Relaxed structures from a DFT study of a free-standing 1.1 nm thick (100) film of CuAl2 (I4/mcm); 11 atomic layers, both faces Al-terminated and cut 1.09 Å above the next Al layer, with 3.5 O atoms/nm² adsorbed in an ordered layer on the top face

They can include metastable forms, forms that only their symmetry keeps from distorting, and reference structures, such as a clean host or a free molecule. Many lattices were held, and may come from another functional.

A film (16 Al, 6 Cu and 1 O atoms), relaxed in PBEsol:
23
Lattice="4.7938 0 0 0 5.995 0 0 0 25.1" pbc="T T F"
Al 0.023 0.932 7.582
Al 2.36 5.061 7.575
Al 2.401 2.051 8.402
Al 4.781 3.96 8.436
Cu 1.187 0.01 9.649
Cu 3.578 0.007 9.592
Al 4.769 2.078 10.438
Al 2.373 3.928 10.431
Al 2.379 0.968 11.611
Al 4.764 5.033 11.597
Cu 1.158 3.002 12.514
Cu 3.56 3.013 12.504
Al 4.758 0.949 13.478
Al 2.353 5.021 13.522
Al 2.352 2.036 14.531
Al 4.738 3.938 14.618
Cu 3.558 0.055 15.45
Cu 1.168 5.937 15.621
Al 0.036 2.13 16.624
Al 2.581 3.974 16.772
Al 2.378 0.957 17.636
O 1.572 2.635 17.575
Al 4.641 5.544 17.772

A film (16 Al, 6 Cu and 1 O atoms), relaxed in PBEsol:
23
Lattice="4.7938 0 0 0 5.995 0 0 0 25.1" pbc="T T F"
Al 4.781 0.897 7.642
Al 2.352 5.062 7.643
Al 2.382 2.031 8.498
Al 4.757 3.936 8.504
Cu 1.163 5.982 9.709
Cu 3.56 5.978 9.676
Al 4.747 2.05 10.512
Al 2.356 3.913 10.513
Al 2.362 0.948 11.68
Al 4.74 5.005 11.675
Cu 1.145 2.975 12.58
Cu 3.542 2.98 12.565
Al 4.69 0.956 13.539
Al 2.373 4.994 13.542
Al 2.335 2.011 14.617
Al 4.735 3.92 14.623
Cu 1.121 5.97 15.47
Cu 3.522 5.96 15.67
Al 4.613 2.095 16.621
Al 2.43 3.82 16.604
Al 2.144 0.925 17.577
Al 0.078 4.918 17.558
O 1.142 5.876 18.582

A film (16 Al, 6 Cu and 1 O atoms), relaxed in PBEsol:
23
Lattice="4.7938 0 0 0 5.995 0 0 0 25.1" pbc="T T F"
Al 0.023 1.011 7.633
Al 2.361 5.118 7.647
Al 2.396 2.11 8.491
Al 4.777 4.016 8.462
Cu 3.595 0.068 9.648
Cu 1.193 0.065 9.704
Al 0.002 2.142 10.486
Al 2.398 3.994 10.496
Al 2.403 1.04 11.65
Al 4.789 5.106 11.668
Cu 1.204 3.064 12.569
Cu 3.598 3.062 12.556
Al 2.386 5.122 13.523
Al 4.791 1.053 13.581
Al 0 4.038 14.576
Al 2.406 2.124 14.667
Cu 3.576 0.012 15.501
Cu 1.173 0.119 15.676
Al 2.293 3.919 16.678
Al 4.534 2.068 16.819
O 0.753 3.402 17.617
Al 4.743 5.08 17.679
Al 2.485 0.489 17.835

A film (16 Al, 6 Cu and 1 O atoms), relaxed in r2SCAN:
23
Lattice="4.7938 0 0 0 5.995 0 0 0 25.1" pbc="T T F"
Al 0.037 1.1 7.686
Al 2.366 5.056 7.698
Al 2.406 2.122 8.502
Al 4.788 4.028 8.462
Cu 3.609 0.077 9.647
Cu 1.203 0.075 9.709
Al 0.022 2.156 10.483
Al 2.411 4.012 10.502
Al 2.417 1.057 11.644
Al 0.017 5.126 11.676
Cu 3.62 3.071 12.546
Cu 1.225 3.073 12.563
Al 2.403 5.143 13.521
Al 0.025 1.07 13.603
Al 0.02 4.106 14.51
Al 2.436 2.122 14.637
Cu 3.58 0.017 15.507
Cu 1.178 0.124 15.693
Al 2.236 3.896 16.65
Al 4.404 2.037 16.847
O 0.683 3.353 17.533
Al 4.727 5.036 17.66
Al 2.48 0.367 17.881

A film (16 Al, 6 Cu and 1 O atoms), relaxed in PBEsol:
23
Lattice="4.7938 0 0 0 5.995 0 0 0 25.1" pbc="T T F"
Al 2.346 5.137 7.531
Al 4.747 0.848 7.561
Al 4.738 3.911 8.429
Al 2.351 2.008 8.451
Cu 1.15 5.949 9.637
Cu 3.55 5.949 9.639
Al 4.752 2.042 10.464
Al 2.351 3.869 10.468
Al 2.363 0.947 11.6
Al 4.744 4.957 11.612
Cu 3.562 2.938 12.575
Cu 1.153 2.953 12.554
Al 2.406 4.95 13.438
Al 4.751 0.915 13.469
Al 2.338 2.008 14.567
Al 4.733 3.72 14.782
Cu 1.19 5.892 15.339
Cu 3.577 5.927 15.487
Al 2.35 4.019 16.605
Al 2.491 1.317 17.236
Al 0.009 2.697 17.477
Al 0.106 5.573 17.553
O 0.913 1.179 18.139

A film (16 Al, 6 Cu and 1 O atoms), relaxed in r2SCAN:
23
Lattice="4.7938 0 0 0 5.995 0 0 0 25.1" pbc="T T F"
Al 4.731 0.846 7.588
Al 2.329 5.107 7.557
Al 4.724 3.892 8.412
Al 2.334 1.986 8.451
Cu 1.135 5.928 9.646
Cu 3.535 5.93 9.648
Al 4.743 2.025 10.461
Al 2.343 3.849 10.463
Al 2.35 0.939 11.6
Al 4.736 4.945 11.616
Cu 1.15 2.949 12.55
Cu 3.562 2.928 12.57
Al 2.418 4.936 13.449
Al 4.753 0.91 13.471
Al 2.341 1.992 14.548
Al 4.742 3.721 14.786
Cu 1.197 5.893 15.327
Cu 3.584 5.928 15.505
Al 2.358 4.021 16.564
Al 2.512 1.373 17.218
Al 0.027 2.764 17.531
Al 0.131 5.62 17.551
O 0.936 1.222 18.101
